monoclinic InLa6Te5 (C2/m) was studied in r2SCAN+rVV10, where its formation energy equals -1.65 eV per atom.

Within DFT (r2SCAN), tetragonal Rh4SrP2 (P42/mnm) is found to have a formation energy of -0.80 eV per atom.

Within DFT (r2SCAN), Mn2Zn11 (I-43m) is found to have a formation energy of -0.06 eV per atom.

cubic ZrNa8P4 (Fd-3m) was studied in DFT (r2SCAN), where its formation energy equals -0.66 eV per atom.

Within r2SCAN+rVV10, trigonal CeNa2N2 (P-3m1) is found to have a formation energy of -0.78 eV per atom.

parahopeite (Zn3(PO4)2·4H2O) was studied in DFT (r2SCAN), where its formation energy equals -1.62 eV per atom. In experiments on it, the formation enthalpy is -4077.8 kJ/mol for Zn3(PO4)2(H2O)4 (parahopeite, 298 K).

orthorhombic Fe4Sr4O11 (Pnnm) was studied in r2SCAN+U, where its formation energy equals -2.30 eV per atom.

Within r2SCAN+rVV10, monoclinic BiSrSb (P21/m) is found to have a formation energy of -0.78 eV per atom.

Within DFT (r2SCAN), UNp2Pu3N6 (C2/m) is found to have a formation energy of -1.59 eV per atom.

Within DFT (r2SCAN), rhombohedral AuRh2CoSc4 (R-3m) is found to have a formation energy of -0.78 eV per atom.

inverse Heusler RhFe2Si was studied in DFT (r2SCAN), where its formation energy equals -0.41 eV per atom.

orthorhombic Cm4Rh3Cu (Pmm2) was studied in DFT (r2SCAN), where its formation energy equals -0.63 eV per atom.

triclinic C12H11ClN4O (P-1) was studied in r2SCAN+rVV10, where its formation energy equals -0.13 eV per atom.

Within r2SCAN+U, NaFeP2O7 (P21/c) is found to have a formation energy of -2.37 eV per atom.

Within DFT (r2SCAN), monoclinic PtPd6Ba2Ge (C2/m) is found to have a formation energy of -0.56 eV per atom.

orthorhombic NpLiCsS3 (Cmcm) was studied in r2SCAN+rVV10, where its formation energy equals -1.77 eV per atom.

Mg2In8Sn (P4/mmm) was studied in DFT (r2SCAN), where its formation energy equals -0.03 eV per atom.

tetragonal ZnCuY2 (P4/mmm) was studied in DFT (r2SCAN), where its formation energy equals -0.30 eV per atom.

Within DFT (r2SCAN), monoclinic AlIrTi4 (C2/m) is found to have a formation energy of -0.52 eV per atom.

orthorhombic PdCoLa2 (Amm2) was studied in DFT (r2SCAN), where its formation energy equals -0.35 eV per atom.

Within r2SCAN+rVV10, tetragonal Ca2KRbAs2 (P4mm) is found to have a formation energy of -1.04 eV per atom.

RbAc2I7 (Cmmm) was studied in r2SCAN+rVV10, where its formation energy equals -1.70 eV per atom.

Within DFT (r2SCAN), monoclinic CuIr3 (C2/m) is found to have a formation energy of 0.06 eV per atom.

Within r2SCAN+rVV10, trigonal PuCaRbBr6 (P-31c) is found to have a formation energy of -2.06 eV per atom.

Within r2SCAN+rVV10, triclinic C9H3F5O2 (P-1) is found to have a formation energy of -0.71 eV per atom.

Within DFT (r2SCAN), orthorhombic Au5MgSr12 (Immm) is found to have a formation energy of -0.46 eV per atom.

Within r2SCAN+rVV10, triclinic VCuP2S6 (P1) is found to have a formation energy of -0.53 eV per atom.

Within DFT (r2SCAN), triclinic AgSe (P-1) is found to have a formation energy of -0.06 eV per atom.

Within DFT (r2SCAN), triclinic ZnNi8P2 (P-1) is found to have a formation energy of -0.32 eV per atom.

tetragonal FeW8 (I4/mmm) was studied in DFT (r2SCAN), where its formation energy equals 0.09 eV per atom.

Within r2SCAN+rVV10, orthorhombic GaSr2GeSe5 (Cmc21) is found to have a formation energy of -1.29 eV per atom.

Within r2SCAN+rVV10, rhombohedral InY3Tl4S8 (R-3m) is found to have a formation energy of -1.46 eV per atom.